Calculated properties

HSE06 run on hexagonal La2O3 (P-3m1), F on O's site, on the O site with 6 La neighbours at a mean 2.73 Å, net spin 1 μB at charge 0 and 0 μB at charge -1, in a metastable form at charge -1 finished: ΔQ in the one-dimensional configuration coordinate diagram (0/-1) = 2.43 amu^½ Å, peak atomic displacement for the 0/-1 charge-state pair = 0.08 Å
r2SCAN on r2SCAN+rVV10 geometries run on fluorinated (001) surface of monoclinic HfO2 with a bridging F coverage of 7.6 nm⁻², surface Hf atom (bonded to 4 O and 2 F, and to F of the adsorbate; 0.8 Å below the adsorbate-free surface's top heavy atom) beside reacted NF3 (split into NO (with O from the slab, with no bond to the surface) and 3 × F (on Hf)), coverage 0.95 per nm² (remark: one of several forms of this termination; the surface is metastable, as it has a lower form; other products may be lower) finished: initial-state Bader charge of Hf (no core hole) = 2.70 e, Bader charge on core-ionised Hf, counting the hole's positive charge = 2.90 e
ωB97M-V/SMD//B3LYP-D4 run on wet-etch step in which aqueous HF2⁻ and NH4⁺ together break the Si-Ge bond of the SiGe model SiH2(OH)-GeH3, 3 further explicit waters, etchant at 1 mol/L, its parts already together, associative path (remark: this method missed its lab check) finished: reactant complex (RC) electronic energy relative to infinitely separated reactants = -34.2 kJ/mol, ΔE_elec of TS1 (Si–F formation, 2 H transfers) vs. separated reactants = 6.0 kJ/mol, electronic energy change from the separated reactants to the first intermediate (adduct) = -21.1 kJ/mol, Eel(TS2, Si–Ge cleavage) − Eel(separated reactants) = -3.5 kJ/mol, electronic energy of the post-cleavage intermediate Int2 (new ligand on the central atom) relative to the separated-reactant asymptote = -16.7 kJ/mol, electronic energy of the third transition state (3 hydrogen transfers) with respect to the isolated reactants = 1.7 kJ/mol
r2SCAN ΔSCF run on amorphous In-Zn oxide (In:Zn = 1:2), O atom (neighbours Zn at 1.86 Å (which has 4 O), In at 2.04 Å (6 O), In at 2.17 Å (5 O); 2.55 Å from the defect) at interstitial H (charge -1; as H on metal; nearest metals In at 1.9 Å, In at 2.0 Å, Zn at 2.8 Å, In at 2.9 Å and Zn at 3.1 Å) (remark: not checked against measurements; a learned potential made the glass; usually not the lowest form at this charge; without the cell's charged background, about 0.2 eV higher per unit of positive charge) finished: O 1s chemical shift in binding energy, referenced to the average of all O sites in the defect-free film = -0.53 eV
PBEsol on rescaled r2SCAN geometries run on CoSi2 (Fm-3m), cleavage through a sheet of Ni on Co sites in the (111) plane, fluorite-type structure, 2.05 Ni per nm² or 1 per 4 primitive cells of the plane, neutral cell, cut between atomic planes 1.53 Å apart, with Si outermost on both sides (remark: not checked against measurements) finished: relaxed ΔW_sep per Ni atom (bulk-to-surface E_seg, negative if embrittling) = -0.11 eV, change in relaxed work of separation ΔW_sep/W_sep,0 relative to the pure crystal = -1.1 %, energy per unit cross-sectional area to cleave into two relaxed surfaces = 3.38 J/m2
HSE06 on r2SCAN geometries run on amorphous indium zinc oxide with an atomic In:Zn ratio of 2:1, O atom (bonded to 1 In and 3 Zn; 2.56 Å from the defect) at interstitial H (charge -1; as H on metal; nearest metals Zn at 2.0 Å, In at 2.0 Å, Zn at 2.0 Å, Zn at 2.3 Å and Zn at 3.1 Å) (remark: such values missed their lab check; a learned potential made the glass; it may ionize in a larger cell; usually not the lowest form at this charge) finished: C_Q(¹⁷O) = 1.65 MHz
r²SCAN run on intact Si-O bond near the SiO2/4H-SiC interface on the (11-20) face, 0.2 Å into the 4H-SiC from interface 1, total charge 0, reaction: Si-O + H2 → Si-H + H-O (remark: one path at one site in one model; not checked against measurements) finished: barrier for the forward reaction = 3.24 eV, Ea,rev = 1.45 eV, total-energy change from initial to final state = 1.80 eV
HSE06 on r2SCAN geometries run on amorphous gallium zinc oxide with an atomic Ga:Zn ratio of 1:1, Zn atom (bonded to 4 O; 3.81 Å from the defect) at an O vacancy (charge +2; the missing O was bonded to 2 Ga and 1 Zn; nearest metals Zn at 1.5 Å, Ga at 2.1 Å, Ga at 2.9 Å, Zn at 3.1 Å and Ga at 3.3 Å) (remark: such values missed their lab check; a learned potential made the glass; includes a lasting rearrangement of the glass) finished: C_Q (e²qQ/h) of ⁶⁷Zn = 31.0 MHz
PBEsol ΔSCF on r2SCAN+rVV10 geometries run on bare amorphous Al2O3, F atom (bonded to Al of the surface) of reacted WF6 (split into F5W (on Al and O) and F (on Al)), coverage 0.90 per nm² (remark: its lab check passed, but had no case like this; one small patch, and a learned potential made the glass; other products may be lower) finished: F 1s core-level binding energy (CLBE, from the surface's pre-adsorption vacuum level, aligned to one measured peak) = 690.51 eV
r²SCAN run on Si_2O≡Si dangling bond near the Si(001)/HfO2 interface, 0.6 Å into the Si from interface 2, the lower (001) face of Si against HfO2, total charge 0, reaction: Si-H + H2O → Si-OH + H2 (remark: one path at one site in one model; only H's modes are counted; not checked against measurements) finished: ΔZPE of the forward barrier for H = -0.121 eV, ZPE correction to Ea,fwd with D in place of H = -0.086 eV, change in reverse barrier height due to zero-point energy, H case = 0.016 eV, ZPVE correction to the reverse reaction barrier with D = 0.011 eV, zero-point energy correction to the reaction energy, with hydrogen = -0.137 eV, ΔE_ZPE (reaction, D) = -0.097 eV
RPBE run on Re 2-atom cluster on the bare (001) face of tetragonal W2N (β-Mo2N-type), lowest form found, including any reaction with the surface (remark: the same calculation in r2SCAN+rVV10 missed its lab check; it reacts with the surface, and a lower structure may well be missing; the surface is metastable, as it has a lower form) finished: Eb/n relative to isolated adatoms (positive = attractive) = 0.09 eV, excess energy per atom relative to the bulk metal = 0.52 eV, per-atom atomization energy of the supported cluster, to free atoms and the bare surface = 6.53 eV
HSE06 run on c-Si, substitutional silver (Ag_Si), charge +1, spin 1, about Cs symmetry, nucleus: Si with 4 Si at 2.35 to 2.38 Å, 6.75 Å from the atom with the most spin, mean of 2 alike (remark: the ground state is unsure; the isotropic part lacks core polarization) finished: ²⁹Si A-tensor principal component of least magnitude = -4.67 MHz, median-magnitude eigenvalue of A(²⁹Si) = -4.91 MHz, ²⁹Si A-tensor eigenvalue of greatest magnitude = -9.58 MHz
LC-ωPBE-D3(BJ)/SMD//B3LYP-D4 with no outer waters and a literature proton hydration energy run on aqueous-phase conversion of [Mg(HSO4)(H2O)5]⁺ to [Mg(SO4)(H2O)5] with release of H⁺, ligand, in any protonation state: sulfate (remark: the same calculation in ωB97M-V/SMD missed its lab check; the method's mean absolute error on like measurements is 4.1 log units) finished: pKa (25 °C) = -0.6
PBEsol at r2SCAN's lattice run on alpha-quartz GeO2 (P3121, trigonal), hafnium-hydrogen pair (Hf_Ge–H_i), charge +1, C1 symmetry, local vibrational mode: the 2nd highest of 3, a bend or wag of H across its bond to O finished: harm. freq. = 1275 cm-1
ωB97M-V/SMD//B3LYP-D4 run on the aqueous cleavage of the Si-H bond of Si(OSiH3)3-H (a cluster model of silicon's native oxide) by OH⁻, 3 further explicit waters, etchant at 1 mol/L, associative path (remark: this method missed its lab check; in ωB97M-V/SMD it lies below a neighboring minimum, so is no barrier from that side) finished: G(TS3, H transfer) − G(isolated reactants) at 25 °C = 14.7 kJ/mol
optB86b-vdW on r2SCAN geometries run on ZrB2 (P6/mmm, hexagonal), Na solute, rich limits set by the pure elements or spontaneous vacancies, ignoring other compounds (remark: not checked against measurements; may not be converged with the cell's size; this route is in doubt) finished: activation energy for interstitial diffusion at equilibrium under Zr-rich conditions, referenced to the most stable site = 7.85 eV, activation energy for interstitial diffusion at equilibrium under B-rich conditions, referenced to the most stable site = 11.00 eV
r²SCAN run on amorphous In-Ga oxide (In:Ga = 3:1), O atom (bonded to 4 In at 2.09 to 2.31 Å), defect-free, quenched sample 8 (remark: such values missed their lab check; a learned potential made the glass) finished: C_Q(¹⁷O) = 1.44 MHz, electric-field-gradient (EFG) asymmetry η = 0.58
PBE0-D3(BJ)//ωB97X-D3(BJ) run on pre-reaction complex for the gas-phase abstraction reaction IrCl(CO)3 + SiH3 → Ir(CO)3 + SiH3Cl, doublet (remark: not checked against measurements; strong spin-orbit coupling is left out) finished: 298 K enthalpy referenced to the isolated reactants = -151.2 kJ/mol
HSE06//r2SCAN+rVV10 run on HF-modified AlN(0001) (4.0 HF adsorbed per nm², top Al initially 75% OH-capped and 25% H2O-capped), removal of one surface atom as NH3(g), 1.00 nm² cell (remark: not checked against measurements; a rebuilt layer, which a real surface needn't reach; an upper bound; the polar slab has an unscreened field; the starting surface has a lower form) finished: minimum removal energy over the sites sampled, any ligands coming from the surface = 2.04 eV
rev-vdW-DF2 run on In adatom on a freestanding 1T-phase ZrSe2 monolayer (remark: depends on the cell's size; not checked against measurements) finished: binding energy of the free neutral atom to the sheet (positive if bound) = 2.50 eV
RPBE on rescaled r2SCAN geometries run on Cu (Fm-3m, cubic), Co_Cu-H_i pair, 108-site supercell, 3.15 Å apart, sharing 3 host neighbours, H beside 6 Cu (remark: not checked against measurements) finished: binding energy Eb (positive values indicate an attractive interaction) = -0.030 eV
G0W0@r2SCAN + r2SCAN relaxation energies run on alpha-TeO2, gold interstitial (Au_i) (remark: a lower state may be missing; spin-orbit coupling matters here, and is left out; less sure for a partly filled d or f shell; the carriers may be the host's own; the host's gap may be too narrow; not converged with the cell's size; not checked against measurements) finished: (+/-) transition level above the valence band = 2.63 eV
HSE06 run on a regular Ge-Ge bond near the interface of GeO2 on Ge(001) (model 2), 0.0 Å into the Ge from interface 1, total charge +1, reaction: Ge-H-Ge → Ge-Ge + H on a nearby anion (remark: one path at one site in one model; not checked against measurements) finished: barrier for the forward reaction = 1.37 eV
r²SCAN run on W atom dissolved interstitially in amorphous GeSe, charge 0, mean over cells (remark: a learned potential made the glass) finished: q_Bader(W) at the starting point of migration = 0.92 e, total magnetic moment in the initial state of migration = 1 μB, closest-atom distance from W at the starting site for migration = 2.48 Å, elastic strain energy of the glass network at the start of migration = 2.85 eV
r2SCAN+rVV10 run on (11-20) surface of α-AlF3, ligand transfer F* + SiHCl(CH3)2 → Cl* + SiHF(CH3)2, which hands Cl to a top Al atom (originally bonded to 5 F), 1.39 nm² cell (remark: not checked against measurements; the ligand ends on another atom) finished: energy of reaction between the separated reactants and the separated products = -0.12 eV, E_des of the gaseous product = 0.61 eV
B3LYP-D4/C-PCM run on fourth intermediate in the aqueous cleavage of the Si-O bond of Si(NH2)3-OSiH3 (a cluster model of silicon oxynitride) by H2PO4⁻, 3 further explicit waters, etchant at 1 mol/L, associative path; at this point: adduct finished: interatomic distance r(Si-O) for the bond to the departing group = 1.739 Å
B3LYP-D4/C-PCM run on intermediate in the aqueous cleavage of the Si-H bond of Si(OH)3-H by water (helped by H3PO4), 3 further explicit waters, etchant at 1 mol/L, associative path; at this point: adduct finished: interatomic distance r(Si-H) for the bond to the departing group = 1.469 Å
r2SCAN molecular dynamics run on BN, recoil event initiated on the boron sublattice, hexagonal BN structure, bonded to 3 N, 192-atom cell at 0 K, at r2SCAN+rVV10's lattice, kicked along [0.82 0.18 -1 0.92], 69° from pointing at a bonded neighbour, on a line that passes 0.7 Å from the B atom 4.3 Å ahead, one trajectory after a recoil of 35.7 eV finished: primary knock-on atom (PKA) kinetic energy Ek at a simulation time of 23.22 fs = 2.23 eV, primary knock-on atom (PKA) kinetic energy Ek at a simulation time of 35.12 fs = 1.06 eV, primary knock-on atom (PKA) kinetic energy Ek at a simulation time of 51.38 fs = 2.17 eV, primary knock-on atom (PKA) kinetic energy Ek at a simulation time of 76.3 fs = 0.12 eV, primary knock-on atom (PKA) kinetic energy Ek at a simulation time of 115.1 fs = 1.12 eV, primary knock-on atom (PKA) kinetic energy Ek at a simulation time of 173.04 fs = 0.38 eV
transition-state theory on HSE06-D3(BJ)//r2SCAN+rVV10 run on clean rutile TiO2(110) surface, ligand transfer O* + PCl3 → O-PCl2* + Cl*, which hands Cl to a top Ti atom (originally bonded to 5 O), 1.15 nm² cell (remark: not checked against measurements; a higher saddle may lie on the way; a lower path may exist; a spin crossing wasn't calculated; its electronic state is in doubt; other bonds change too; sensitive to the slab's thickness; the saddle covers only a later part of the step) finished: log10 of the pseudo-first-order rate constant in s⁻¹ per free site, from the gas at 1 Torr and 250 °C = 3.7, log10 of the pseudo-first-order rate constant in s⁻¹ per free site, from the gas at 1 Torr and 350 °C = 2.9
rev-vdW-DF2 run on alpha-cristobalite SiO2 (101) surface carrying 4.9 × 10¹⁴ single silanols/cm², band of the Mo-O stretch of O bonded to Mo and Si (mixed with the Si-O stretch of O bonded to Mo and Si; one mode per cell) at the reacting site before the step O-MoCl4* + N2H4 → O-MoCl3(NHNH2)* + HCl (earlier: MoCl5 binds at O-H and loses Cl as HCl), 1.6 nm² cell (remark: such values missed their lab check in r2SCAN+rVV10) finished: harm. freq. = 928 cm-1
ωB97M-V//ωB97X-D3(BJ) run on insertion reaction HfF4 + SiF2 → Hf(SiF3)F3 in the gas phase finished: Eckart tunnelling factor κ at 100 °C for the highest TS = 1, Eckart tunnelling factor κ at 200 °C for the highest TS = 1, Eckart tunnelling factor κ at 300 °C for the highest TS = 1, Eckart tunnelling factor κ at 400 °C for the highest TS = 1
HSE06 on r2SCAN geometries run on amorphous indium zinc oxide with an atomic In:Zn ratio of 1:3, O atom (bonded to 5 Zn; 2.49 Å from the defect) at interstitial H (charge +1; as a hydroxyl; nearest metals Zn at 2.2 Å, Zn at 2.3 Å, Zn at 2.5 Å, Zn at 2.7 Å and Zn at 2.7 Å) (remark: such values missed their lab check; a learned potential made the glass) finished: C_Q(¹⁷O) = -2.03 MHz